rhombohedral Cu5Sb4Te5 (0001) (R3m) by DFT-r2SCAN => E_surf 0.2 J/m2